DFT results

| Compound | Method | Remark | Activation energy for adatom exchange with a surface atom [eV] |
|---|---|---|---|
| single Mo adatom on Mo(110) with 25% of the surface-layer atoms replaced by Ir | RPBE | not checked against measurements; the added element's arrangement is assumed | 1.522 |
| single Cu adatom on the Ta(110) surface whose outermost layer is one-quarter Si | r2SCAN+rVV10 | not checked against measurements; probably depends on the cell's size; the added element's arrangement is assumed | 0.614 |